Simulation summary

Pt4Ru5 (100) surface (#139), 8.1 Å film | optB88-vdW | electron work function: 4.59 eV
Ba2Cu4Zn5 (C2/m), (100) surface, 15.3 Å film | GGA-PBEsol | electron work function: 2.58 eV
vanadium monoxide (100) surface (#129), 4.2 Å film | r²SCAN | electron work function: 3.52 eV
CuLa4Zn (110) surface (#123), 5.2 Å film | HSE | electron work function: 2.82 eV
AgSnBi (R-3m), (11-20) surface, 9.0 Å film | r²SCAN+SOC | electron work function: 4.42 eV
Fe2MnNi3 (110) surface (#38), 3.7 Å film | GGA-PBEsol | electron work function: 4.25 eV
CaPd4In2, (100) film, about 8 Å thick (on the ordered crystal's own axes), with Pb for the outermost In | r²SCAN | electron work function: 4.26 eV
GeLaRh (110) surface (#109), 4.6 Å film | r²SCAN+SOC | electron work function: 3.05 eV
Ni3Pt2 (101) surface (#139), 10.6 Å film | r²SCAN | electron work function: 4.69 eV
GeMnSe4 (#10), ultrathin sheet, 2 layers | r²SCAN | electron work function: 5.70 eV
CaInMg (100) surface (#129), 4.4 Å film | HSE | electron work function: 3.29 eV
RuTi4 (11-20) surface (#166), 6.6 Å film | r²SCAN+SOC | electron work function: 4.34 eV